Calculated properties

We ran DFT-r2SCAN on Pt5ZnGa2 (Cmmm) and found that its magnetization M is 0.00 μ_B/atom. When AsSe2 (C2/m) is calculated with r²SCAN+rVV10, the magnetization M is 0.00 μ_B/atom. When La4Ti3O8S4 (C2) is calculated with DFT-HSE06, the magnetization M is 0.00 μ_B/atom. When La5AuTe4 (I4/mmm) is calculated with r²SCAN+rVV10, the magnetization M is 0.00 μ_B/atom. We ran r²SCAN+rVV10 on Sm2OSe2 (P2_1/c) (remark: 4f moments left out) and found that its magnetization M is 0.00 μ_B/atom. We ran DFT-HSE06 on ErCuW2O8 (P-1) (remark: 4f moments left out) and found that its magnetization M is 0.00 μ_B/atom. We ran DFT-r2SCAN on Ca7MgTa32O88 (P312) and found that its magnetization M is 0.00 μ_B/atom. When Sr12Mn6O23 (P-1) is calculated with r²SCAN+U+rVV10, the magnetization M is 0.00 μ_B/atom. When orthorhombic BaCu2Se2 is calculated with DFT-r2SCAN, the magnetization M is 0.00 μ_B/atom. When SmMgCo (Cmcm) is calculated with DFT-r2SCAN (remark: 4f moments left out), the magnetization M is 0.00 μ_B/atom. We ran DFT-r2SCAN on Li12Pa3IrSe16 (P1) (remark: the magnetic order is undecided) and found that its magnetization M is 0.06 μ_B/atom. When Sr4TiN4 (P-1) is calculated with DFT-r2SCAN, the magnetization M is 0.00 μ_B/atom. When Sr2La2O5 (Cmce) is calculated with DFT-r2SCAN, the magnetization M is 0.00 μ_B/atom. We ran DFT-HSE06 on Ba3Sn2 (P43212) and found that its magnetization M is 0.00 μ_B/atom. When ErNiIr (Imma) is calculated with DFT-r2SCAN (remark: 4f moments left out), the magnetization M is 0.00 μ_B/atom. When MgCo7B16O32 (C2) is calculated with r²SCAN+U, the magnetization M is 0.05 μ_B/atom.